{"formula": "Al2MgGeO6", "sg": "P-3m1", "xc": "r2SCAN+D3(BJ)", "mean electron effective mass [electron masses]": 0.45}
{"formula": "SnHf4S9Se", "sg": "P3m1", "case": "under 8 GPa pressure", "xc": "TASK", "mean electron effective mass [electron masses]": 0.50}
{"formula": "COSe", "sg": "R3m", "case": "at 2 GPa", "xc": "HISS", "mean electron effective mass [electron masses]": 1.13}
{"formula": "Ta2O5", "sg": "P-1", "xc": "GLLB-SC", "mean electron effective mass [electron masses]": 0.98}
{"formula": "SnTeS4", "sg": "P2/m", "case": "[100], [010] shear strain component = +1.5%", "xc": "rev-vdW-DF2", "mean electron effective mass [electron masses]": 0.37}
{"formula": "Na2SeO4", "sg": "Cmcm", "case": "-1.5% strain applied along the [010] axis", "xc": "GGA-PBEsol", "mean electron effective mass [electron masses]": 0.55}
{"formula": "SeO2", "sg": "Cc", "xc": "LAK", "mean electron effective mass [electron masses]": 2.03}
{"formula": "RbCs3I4", "sg": "Im-3m", "xc": "LDA", "mean electron effective mass [electron masses]": 0.36}
{"formula": "SnCa4Te5", "sg": "I4/mmm", "case": "under 4.5 GPa pressure", "xc": "r²SCAN", "remark": "doubtful", "mean electron effective mass [electron masses]": 0.35}
{"formula": "Cd2SrH6", "sg": "C2/m", "xc": "GLLB-SC", "mean electron effective mass [electron masses]": 0.73}
{"formula": "TlSc2RbSe4", "sg": "P-6m2", "xc": "rMS-RPBEl", "mean electron effective mass [electron masses]": 0.88}
{"formula": "2H-WSe2", "case": "[1-100], [11-20] shear strain component = +3.38%", "xc": "LDA", "remark": "doubtful", "mean electron effective mass [electron masses]": 0.44}
{"formula": "AlScBr6", "sg": "Fm-3m", "case": "at the lattice parameters of ScGaBr6", "xc": "r²SCAN", "mean electron effective mass [electron masses]": 0.50}
{"formula": "NbTaRb2O6", "sg": "Imm2", "case": "[010], [100] shear strain component = +2.25%", "xc": "TASK", "mean electron effective mass [electron masses]": 0.61}
{"formula": "AlGa2B2N5", "sg": "R3m", "case": "under 9 GPa pressure", "xc": "r²SCAN", "mean electron effective mass [electron masses]": 0.42}
{"formula": "B2Al3P5", "sg": "R3m", "xc": "r²SCAN", "mean electron effective mass [electron masses]": 0.38}